Task: estimate the harmonic transition-state theory on optB88-vdW//rev-vdW-DF2 result for the CH3C(C)C(CH2)CH3 + O → CH3C(C)C(CH)CH3 + OH reaction with all species adsorbed on Ru(0001) (remark: the same calculation in rev-vdW-DF2 missed its lab check on barriers).
Answer: lg(kf/s⁻¹) at 200 °C, site-normalised, unit coverages -1.5, lg(kf/s⁻¹) at 300 °C, site-normalised, unit coverages 1.2, lg(kf/s⁻¹) at 400 °C, site-normalised, unit coverages 3.0 and log10 of the reverse rate constant in s⁻¹ at 300 °C, per site at unit coverages 2.3

Q: What does LAK on r2SCAN geometries give for a Zn atom (bonded to 4 O; to 5 O without the defect; 2.14 Å from the defect) at an O vacancy (charge +2; the missing O was bonded to 2 In and 1 Zn; nearest metals Zn at 2.1 Å, In at 2.2 Å, In at 2.4 Å, Ga at 3.1 Å and Ga at 3.4 Å) in amorphous InGaZnO4 (remark: such values missed their lab check; a learned potential made the glass; the sign means little, as η is near 1)?
A: The C_Q(⁶⁷Zn) is 21.3 MHz.

Q: What does r²SCAN give for Mn on the Ni site at the Σ3 (111)[1-10] symmetric tilt grain boundary of CsCl-type NiAl (GB solute coverage = 7.04 atoms nm⁻²)?
A: The minimum Mn-Al distance is 2.56 Å, the minimum Mn-Ni distance is 2.69 Å, the Mn solute Bader net charge is -0.17 e, the segregation-induced normal expansion of the grain boundary, relative to the undecorated boundary is 0.14 Å and the Mn solute magnetic moment is 3.28 μB.

Task: estimate the HSE result for O_i point defect near the interface of a-HfO2 on a-In3GaZn2O8 (2.8 Å into the amorphous HfO2 from interface 1, bonded to 3 Hf + 1 O at charge +2, bonded to 3 Hf at charge -2, Fermi level at the VBM of amorphous In3GaZn2O8, against O2 molecules) (remark: one site in one model; the defect moves or rebonds away from this site; a charge may be bound only by the small cell; not checked against measurements).
Answer: E_form(q = +1) 1.11 eV

Q: What does r²SCAN give for an O atom (neighbours Ga at 1.80 Å (which has 4 O), Ga at 1.92 Å (6 O), Ga at 1.93 Å (5 O)) in amorphous 1:4:1 indium-gallium-zinc oxide (defect-free quenched configuration #2) (remark: not checked against measurements; a learned potential made the glass)?
A: The O 1s BE shift (initial state only) vs. mean O BE of the defect-free film is -0.56 eV.

Task: estimate the r2SCAN on r2SCAN+rVV10 geometries result for a surface W atom (bonded to 10 W, and to 2 C and Mo of the adsorbate; level with the adsorbate-free surface's top heavy atom) beside the adsorbed product of the step Mo(CO)6 → Mo(CO)5* + CO* on bare (110)-oriented tungsten surface (adsorbed at a surface density of 0.88 × 10¹⁴ per cm²) (remark: the product may have lower forms).
Answer: ground-state QTAIM charge of W 0.43 e and Bader charge on core-ionised W, counting the hole's positive charge -0.15 e

Q: What does harmonic transition-state theory on r2SCAN+rVV10//rev-vdW-DF2 give for the reaction cyclo[C(CHC)CHCHCHCH]* → CHCHCHC(CH)CHC* on Rh(111) precovered with 4.0 CO per nm² (slab cell with a surface area of 1.01 nm²) (remark: the same calculation in rev-vdW-DF2 missed its lab check on clean surfaces' barriers; the slab's lower magnetic state isn't used)?
A: The log10 of the forward rate constant in s⁻¹ at 200 °C is 1.0, the log10 of the forward rate constant in s⁻¹ at 300 °C is 3.1, the log10 of the forward rate constant in s⁻¹ at 400 °C is 4.5 and the log10 of the reverse rate coefficient in s⁻¹ at 300 °C is 8.3.

Q: What does HSE06 ΔSCF on r2SCAN geometries give for an O atom (neighbours Ga at 1.90 Å (which has 4 O), Ga at 1.99 Å (4 O), In at 2.19 Å (5 O), In at 2.54 Å (5 O); 2.11 Å from the defect) at an O vacancy (charge +2; the missing O was bonded to 3 In; nearest metals In at 2.3 Å, In at 2.4 Å, In at 2.7 Å, Ga at 3.0 Å and Zn at 3.1 Å) in amorphous In-Ga-Zn oxide (In:Ga:Zn = 4:2:3) (remark: not checked against measurements; a learned potential made the glass; includes a lasting rearrangement of the glass; without the cell's charged background, about 0.2 eV higher per unit of positive charge)?
A: The O 1s BE shift vs. mean O BE of the defect-free film is 0.70 eV.

Q: What does GGA-PBEsol give for the band of the symmetric Mo-O stretch of O bonded to Mo and Zr (mixed with the skeletal bend at Zr bonded to seven O; one mode per cell) at the reacting site after the step O-H* + MoO2Cl2 → O-MoO2Cl* + HCl on hydroxylated m-ZrO2(-111) with 4.5 bridging OH/nm² (1.3 nm² per periodic cell) (remark: such values missed their lab check in r2SCAN+rVV10; the product may have lower forms)?
A: The ω_harm is 863 cm^-1.

Q: What does HSE06 ΔSCF on r2SCAN+rVV10 geometries give for a surface O atom (bonded to 3 Hf, and to Mo of the adsorbate; 1.0 Å below the adsorbate-free surface's top heavy atom) beside the adsorbed product of the step O-H* + MoCl5 → O-MoCl4* + HCl on hydroxylated (-111) surface of monoclinic HfO2 with 2.3 terminal and 2.3 bridging OH groups per nm² (adsorbed at a surface density of 0.76 × 10¹⁴ per cm²) (remark: its lab check passed, but had no case like this; the product may have lower forms)?
A: The O 1s binding energy (referenced to the vacuum level of the adsorbate-free surface, calibrated to one measured line) is 535.65 eV and the O 1s chemical shift referenced to the substrate's own O 1s line is 0.46 eV.

Task: estimate the r²SCAN result for F in the symmetric tilt Σ3(112)/[1-10] GB of fcc Cu (solute replacing Cu at 0.9 Å from the GB plane, coverage of 1 atom per 0.63 nm²) (remark: this method missed its lab check).
Answer: segregation energy relative to a substitutional site in bulk Cu (negative = favorable segregation) -0.39 eV

Q: What does HSE give for a vacancy–oxygen defect pair (V_Si–O_i) in beta-Si3N4 (charge -3, spin 1/2, about Cs symmetry, nucleus: N with 2 Si at 1.61 to 1.62 Å, 2.71 Å from the atom with the most spin, mean of 2 alike)?
A: The ¹⁴N isotropic hyperfine coupling constant is 1.92 MHz, the nitrogen-14 anisotropic hyperfine parameter (A∥ − a)/2 is 0.94 MHz, the ¹⁴N nuclear quadrupole coupling constant is 1.05 MHz, the EFG asymmetry parameter η is 0.49, the site spin magnetisation (Voronoi-cell integration) is 0.014 electrons and the spin-up minus spin-down s occupation in the atom's PAW sphere is 0.001 electrons.

Task: estimate the harmonic transition-state theory on rev-vdW-DF2 result for the reaction EtCpH* → (EtCp)* + H* on Co(0001) (EtCpH: 1-ethylcyclopentadiene) (remark: this method missed its lab check on barriers).
Answer: log10 of the forward rate constant in s⁻¹ at 200 °C 11.5, log10 of the forward rate constant in s⁻¹ at 300 °C 11.8, log10 of the forward rate constant in s⁻¹ at 400 °C 12.1, log10 of the reverse rate constant in s⁻¹ at 300 °C, per site at unit coverages 5.3 and log10 of the reactive sticking probability at 300 °C 0.0

Task: estimate the rev-vdW-DF2 result for AlI2(ads) on CoAl(110) with Al/Co termination (remark: this method missed its lab check; a bond is so stretched that an adsorbate may be little more than its pieces; some starts fell apart, so it may be short-lived).
Answer: formation energy E_f with respect to solid aluminum and gaseous HI and H2 -4.60 eV

Q: What does scalar-relativistic r2SCAN give for an isolated system of one neutral tin atom and one neutral thallium atom (lowest electronic state found, positive when Tl carries the partial positive charge)?
A: The μ(R = 2.6 Å) is 1.26 D.

Task: estimate the PBEsol ΔSCF on r2SCAN+rVV10 geometries result for a surface Ir atom (bonded to 9 Ir, and to Cl and Ta of the adsorbate; 0.1 Å above the adsorbate-free surface's top heavy atom; one of 2 alike) beside the adsorbed product of the step TaCl5 → TaCl4* + Cl* on bare Ir(111) (coverage 0.98 per nm²) (remark: its lab check passed, but had no case like this; the product may have lower forms).
Answer: Ir 4f7/2 binding energy (referenced to the Fermi level, calibrated to one measured line) 60.51 eV and Ir 4f7/2 chemical shift referenced to the substrate's own Ir 4f7/2 line -0.30 eV

Task: estimate the ωB97X-D3(BJ) result for gaseous Fe(PF3)3⁻ (quartet, anion of: tris(trifluorophosphine)iron) (remark: a ground state's spin is unsure).
Answer: distance from central Fe to ligand P 2.074 Å and angle P-Fe-P 98 degrees

Task: estimate the r²SCAN result for an O atom (neighbours Ga at 1.85 Å (which has 4 O), Ga at 1.86 Å (4 O), Ga at 1.99 Å (4 O); 3.24 Å from the defect) at an O vacancy holding two H (charge +1; as one H on metal and a hydroxyl; the missing O was bonded to 3 Ga; nearest metals Ga at 1.9 Å, Ga at 1.9 Å, Ga at 2.5 Å, Ga at 3.3 Å and Ga at 3.5 Å) in amorphous Ga2O3 (remark: not checked against measurements; a learned potential made the glass; this form is never the stable one in HSE06).
Answer: ¹⁷O Fermi contact term -149 MHz, smallest-magnitude ¹⁷O A-tensor principal component -137 MHz, principal ¹⁷O HFCC (middle in magnitude) -138 MHz and ¹⁷O hyperfine principal value (largest in magnitude) -173 MHz

Q: What does B2GP-PLYP-D3(BJ)//ωB97X-D3(BJ) give for the gas-phase EI fragmentation InFCl2 + e⁻ → [InCl2]⁺ + F + 2e⁻ (remark: not checked against measurements)?
A: The reaction threshold energy from thermochemistry at 0 K is 12.54 eV.

Task: estimate the ωB97M-V/SMD//B3LYP-D4 with no outer waters result for the aqueous [Ni(C4H3O6)(H2O)3]⁻ ion (octahedral, triplet, ligand bound by 1 alcohol O and 2 carboxyl O, protonated at alcohol O; ligand, in any protonation state: L-tartrate).
Answer: intrinsic atomic orbital partial charge on nickel 1.36 e, intrinsic atomic orbital charge on the L-tartrate ligand -2.59 e, mean q_IAO per H₂O ligand 0.08 e, intrinsic atomic orbital (IAO) charge of the most positive hydrogen 0.429 e and spin population on Ni 1.75

Q: What does r²SCAN give for the fluorine interstitial (F_i) in Si (most stable geometry for each charge state)?
A: The relaxation volume ΔV_rel of the +1 charge state, Fermi energy at the valence band edge is 13.6 Å³, the trace of the relaxation volume tensor for q = +1, EF at the CBM is 10.8 Å³, the sensitivity of the defect formation energy to biaxial tensile strain in the (001) plane, charge state +1, electron chemical potential at the VBM is -104 meV/%, the minimum ∂E_form/∂ε over orientations, uniaxial tension along [110] with lateral relaxation, charge state +1, Fermi level at Ev is -94 meV/% and the maximum strain derivative of the defect formation energy over orientations, uniaxial tension along [110], charge state +1, Fermi level at the VBM is -4 meV/%.

Task: estimate the GGA-PBEsol result for TiN.
Answer: cell parameter a 4.204 Å
In experiments on it, a = 4.25 Å (rock-salt, annealed at 1700 C).

Task: estimate the r2SCAN with spin–orbit coupling + Boltzmann transport with a constant mean free path result for YPdZn (space group Pnma) (r2SCAN structure, axes b < a < c) (remark: the same calculation in r2SCAN missed its lab check; so anisotropic that a polycrystal's value can lie far from the mean).
Answer: apparent charge-carrier density from the modulus of the mean Hall constant at 295 K 2.82 ×10²² cm⁻³ and Hall mobility at 295 K divided by the mean free path in nm 1.37 cm²/Vs

Q: What does transition-state theory on rev-vdW-DF2//r2SCAN+rVV10 give for the reaction O-H* + MoO2Cl2 → O-MoO2Cl* + HCl at a full inhibitor layer of 2,2,6,6-tetramethyl-3,5-heptanedione (enol) (bound by Hthd + OH* → C11H19O2* + H2O; 1.4 per nm²) on amorphous SiO2 with 4.1 OH/nm² (supercell area 1.45 nm², p_gas = 10 Pa) (remark: not checked against measurements; one patch of a glass that a learned potential made; the reference layer relaxed to a lower form; the slab has a lower form; with estimated vibrations)?
A: The log₁₀ of the net reaction rate per surface site (s⁻¹) at 250 °C, side reactions ignored is -3.9, the log₁₀ of the net reaction rate per surface site (s⁻¹) at 400 °C, side reactions ignored is -3.1 and the log₁₀ of the net reaction rate per surface site (s⁻¹) at 550 °C, side reactions ignored is -2.6.